DFT results

When orthorhombic vanadium iron phosphide VFe$_{2}$P$_{2}$ [Pbcm] is calculated with DFT-PBE, the magnetization M is 0.29 Bohr magnetons per atom.
When orthorhombic Eu-Co-Sn compound EuCoSn$_{3}$ [Cmmm] is calculated with PBE+U, the magnetization M is 1.44 Bohr magnetons per atom.